W6PtRh (P4/mmm) was studied in GGA-PBEsol, where its formation energy per atom equals 0.05 eV/atom. ScBi₂Sb (Cmc2₁, no. 36) was studied in MACE-MPA-0 (machine-learned potential) (remark: doubtful: it relaxed to a cell whose proportions differ from the given one's by over 8%), where its formation energy per atom equals -0.30 eV/atom. Within mBEEF, Zr2SnS2Se4 (P3m1) (remark: doubtful: it includes the strain energy of another functional's geometry) is found to have a formation energy per atom of -1.15 eV/atom. AuAgCu2In2 (P3m1) was studied in GGA-PBEsol, where its formation energy per atom equals 0.00 eV/atom. V₈Re (I4/mmm, no. 139) was studied in MACE-MPA-0 (machine-learned potential), where its formation energy per atom equals -0.12 eV/atom. Within SevenNet-l3i5 (machine-learned potential), Hf6NiBi2 (P-62m) is found to have a formation energy per atom of -0.25 eV/atom. Mo3Ir2Cu3 (R32) was studied in optB88-vdW (remark: doubtful: it includes the strain energy of another functional's geometry), where its formation energy per atom equals 0.11 eV/atom. Within RPA@r2SCAN, MgB2O4 (I4/m) is found to have a formation energy per atom of -2.61 eV/atom. Ta₅VPt₂ (P4̄m2, no. 115) (ferromagnetic configuration) was studied in r²SCAN (remark: doubtful: it includes the strain energy of another functional's geometry), where its formation energy per atom equals -0.45 eV/atom. Within GGA-PBEsol, ScHfGa (P4/nmm) is found to have a formation energy per atom of -0.40 eV/atom. RuCo₄Ni₃ (Pmm2, no. 25) was studied in BLYP (remark: doubtful: it includes the strain energy of another functional's geometry), where its formation energy per atom equals 0.13 eV/atom. Within GGA-PBEsol, Co₆NiTi₂Si₂ (P3m1, no. 156) is found to have a formation energy per atom of -0.38 eV/atom. Within HSE, Ir₃CuAl₄ (P2/m, no. 10) (remark: doubtful: it includes the strain energy of another functional's geometry) is found to have a formation energy per atom of -0.84 eV/atom. Within TPSS, BaSr₃Au₄Sn₄ (C2/m, no. 12) (remark: doubtful: it includes the strain energy of another functional's geometry) is found to have a formation energy per atom of -0.67 eV/atom. MnCo2Tl3 (P4/mmm) was studied in r²SCAN (remark: doubtful), where its formation energy per atom equals 0.56 eV/atom. Within r2SCAN+rVV10, HfZrTiN₂ (Cm, no. 8) (remark: doubtful: it includes the strain energy of another functional's geometry) is found to have a formation energy per atom of -1.74 eV/atom. Ni2Cu3 (Immm) was studied in SevenNet-l3i5 (machine-learned potential), where its formation energy per atom equals 0.00 eV/atom. Within GGA-PBEsol, Zr2MgN (Cmcm) is found to have a formation energy per atom of -0.98 eV/atom. ScSeF (P6₃mc, no. 186) was studied in r²SCAN, where its formation energy per atom equals -2.83 eV/atom. Within LDA, As₄Te₃ (R3̄m, no. 166) (remark: doubtful: it includes the strain energy of another functional's geometry) is found to have a formation energy per atom of 0.02 eV/atom. BiTiF₆ (R3̄, no. 148) was studied in r²SCAN, where its formation energy per atom equals -3.05 eV/atom. RuVCoGa (F4̄3m, no. 216) was studied in LDA, where its formation energy per atom equals -0.35 eV/atom. Within r²SCAN, Cu₂HgSnS₂Se₂ (Ama2, no. 40) is found to have a formation energy per atom of -0.34 eV/atom. BaRh₃Ge₂ (P6/mmm, no. 191) was studied in PET-OMAD-S (machine-learned potential), where its formation energy per atom equals -0.68 eV/atom. Within r²SCAN, Co₂O₃ (Ia3̄, no. 206) is found to have a formation energy per atom of -1.21 eV/atom. Within r²SCAN, LuZnF₅ (C2/c, no. 15) is found to have a formation energy per atom of -3.58 eV/atom. Co₃SiGe₂ (P3̄m1, no. 164) was studied in MS1 (remark: doubtful: it includes the strain energy of another functional's geometry), where its formation energy per atom equals -0.21 eV/atom. Na₂CaSiSe₄ (I4̄2m, no. 121) was studied in MS2 (remark: doubtful: it includes the strain energy of another functional's geometry), where its formation energy per atom equals -1.15 eV/atom. Within WC, RbLi₂YCl₆ (R3̄, no. 148) (remark: doubtful: it includes the strain energy of another functional's geometry) is found to have a formation energy per atom of -2.13 eV/atom. Cs₃KAg₂Sb₂ (Pm, no. 6) was studied in GGA-PBEsol, where its formation energy per atom equals -0.38 eV/atom. Be₂CuScTe₄ (I4̄2m, no. 121) was studied in GGA-PBEsol, where its formation energy per atom equals -0.41 eV/atom. Within RPA@r2SCAN, YPt2Ge2 (I4/mmm) is found to have a formation energy per atom of -0.82 eV/atom.